Calculated properties

* HfTiNi2W2 in Imm2: HSE06 mean atomic volume 15.4 Å^3/atom
* copper(II) metasilicate (CuSiO3) in Pmma, +3% uniaxial strain parallel to [010]: r2SCAN+D3(BJ) (remark: not the ground state; without LO-TO splitting) highest optical phonon frequency at Γ 1093 cm⁻¹
* B4P3Sb in P3m1, -0.5% uniaxial strain parallel to [1-100]: HSE06 calculated lowest direct bandgap 1.948 eV
* GaB2P3 in Imm2: PBEsol bulk modulus 133 GPa
* Sc3MoSn2N2 in P3m1: PBEsol lowest zone-centre optic mode frequency (negative when imaginary) 66.44 cm⁻¹, basal-plane ρ_e-ph at 300 K 17.45 uOhm cm, phonon resistivity ρ_ph parallel to c at T = 300 K 137.3 uOhm cm, λ_e-ph 0.358, electronic mean free path at T = 300 K 9.090 nm
* BaCrO3 in Pm-3m, in the BaMoO3 lattice: r2SCAN+SOC density of states within about 0.2 eV of the Fermi energy 0.784 states/eV per atom, maximum local spin moment 2.229 μ_B, maximum absolute local orbital moment 0.038 μ_B
* Ba2OsBiO6 in R-3, -0.75% uniaxial strain parallel to [1-100]: r2SCAN+D3(BJ) (remark: not the ground state; doubtful: the cells may differ in a second way, such as a distortion that only some of them made, so their differences needn't come from the stated change) E_strain 0.177 meV per atom, uniaxial tensile stress (negative in compression) 0.713 GPa
* LiAlTe2 in P-3m1: PET-MAD-S 1.6 (machine-learned potential) bulk modulus 38 GPa
* PtCl3I in C2/m, (001) biaxial strain, ε = +1.2%: TASK calculated lowest direct bandgap 0.804 eV
* HfZrBr8 in P2: rVV10 mean atomic volume 32.1 Å^3/atom
* SrMgCdN2 in I4mm: PBEsol calculated band gap E_g 0.00 eV
* InGa6Sb7 in I-4m2: r²SCAN mean atomic volume 29.7 Å^3/atom
* AlInGa2O4F4 in Amm2: vdW-DF2 (remark: doubtful) hole conductivity effective mass (directional harmonic mean) 3.423 m₀
* Tl2SnZn2Te4 in C2/m: PBEsol Debye temperature Θ_D from the average sound velocity 144.7 K
* Pb3ZrTi2O9 in P4mm: PBEsol (remark: doubtful: it relaxed to a cell whose proportions differ from the given one's by over 8%) static relative permittivity 191.3
* Hf3Si4C7 in R3m: vdW-DF3-opt2 formation energy -0.11 eV/atom